Computed values

Crystal & Case & Functional & Remark & Oxygen adsorption energy E$_{ads}$ per adatom in the peroxo configuration, with respect to the clean film and O$_{2}$ (exothermic if negative) [eV] \\
\hline
slab model of the orthorhombic Pca21 ZrO$_{2}$ (001) surface (free-standing, 6 cation layers) & polar axis c, with 2 × (O added as a peroxide) on each face per 27 Å² cell, faces named by its polarization as cut & LDA on r²SCAN+rVV10 geometries & not checked against measurements; the film left that phase as it relaxed, and what it became depends on the search; rough, as the bare film leaves this phase & -0.136 \\